First-principles data

- monoclinic (P21/c) HfO2 with La on 12.5% of the cation sites and Nb on 12.5% of the cation sites, stress-free, one quasi-random Hf24La4Nb4O64 cell: r²SCAN+rVV10 (remark: not checked against measurements) shortest cell edge in the pseudocubic setting 5.168 Å, middle pseudocubic lattice parameter 5.214 Å, longest pseudocubic lattice constant 5.379 Å